1. ZnFe2(AsO4)2(OH)2 [P2_1/c]: HSE06, on the structure from r²SCAN+U, of the electrons alone, at long wavelengths HSE06 refractive index 1.899, optical birefringence from the HSE06 hybrid functional 0.037 [experiment: ZnFe2(AsO4)2(OH)2 (phase not stated): refractive index 1.94 (at 589 nm, only one index listed)]
2. kappa-Hf9Mo4Fe: r2SCAN (remark: the magnetic order is undecided) magnetic moment 0.1 μ_B/atom
3. Ti3Zn2Al2 [Cmmm], (170) surface: r2SCAN electron work function 4.4 eV
4. Mn5O8 [C2/m]: PBEsol, Reuss's bound at 300 K bulk modulus in the Reuss approximation at room temperature calculated with the PBEsol functional 138.1 GPa
5. MgIn2S4 [Imma]: HSE06 calculated direct band gap 2.04 eV
6. CuHg2AlS4 [I-4]: DD-r²SCANH with spin-orbit coupling energy by which the lowest direct gap exceeds the band gap with the DD-r2SCANH functional 0.00 eV
7. CsCl-type ScZn: phonons alone in r²SCAN, at 300 K electron mean free path λ at room temperature (r2SCAN, with any SOC correction) 5.5 nm, electron-phonon resistivity ρe-ph at room temperature 20.49 micro-ohm cm
8. V8O [P42/mnm]: Boltzmann equation in r²SCAN+rVV10 (remark: without scattering by electrons; metallic, and in good metals electrons carry most of the heat; the lattice part leaves out scattering by electrons, so may be too high) max-to-min anisotropy ratio of the phonon thermal conductivity at room temperature from r²SCAN BTE calculations 1.98, 300 K lattice thermal conductivity (LTC) in the lowest-κ direction from r2SCAN Boltzmann transport calculations 31.03 W/(m K), Tr(κL)/3 at room temperature from DFT (r2SCAN) and the Boltzmann transport equation 41.15 W/(m K), average lattice thermal conductivity at room temperature for a grain size of 20 nm (r2SCAN+rVV10) 11.18 W/(m K)